crystal & method & Δz of Ag from the topmost clean-surface atoms (positive outward) [Å] & off-site displacement of Ag [Å] & d$_{min}$(Ag–Mo) [Å] & atoms-in-molecules (AIM) charge of silver [e] & largest atomic displacement in the host lattice [Å] \\
\hline
Ag substituting for one Mo atom at a depth of 2.5 Å in Mo(111) & rev-vdW-DF2 & -2.49 & 0.04 & 2.69 & -0.55 & 0.20 \\